{"compound": "rhombohedral La₂Rh₃Ge", "space_group": "R3̄m, rhombohedral", "system": "biaxial ε∥ = -4.5%, (0001) plane", "method": "HSEsol", "mean density of states in a window of roughly ±0.2 eV centred on EF [states/eV per atom]": 0.425, "strain-induced change in total energy [meV/atom]": 54.64, "average in-plane stress (tensile positive) [GPa]": -11.75}
{"compound": "monoclinic PdPt₅", "space_group": "C2/m, monoclinic", "method": "r²SCAN+SOC", "mean density of states in a window of roughly ±0.2 eV centred on EF [states/eV per atom]": 1.615}
{"compound": "antiperovskite La3InO", "space_group": "Pm-3m", "method": "r²SCAN+SOC", "mean density of states in a window of roughly ±0.2 eV centred on EF [states/eV per atom]": 0.588}
{"compound": "trigonal MgLuAu₂Zn₂", "space_group": "P3̄m1, trigonal", "method": "HSE", "mean density of states in a window of roughly ±0.2 eV centred on EF [states/eV per atom]": 0.343}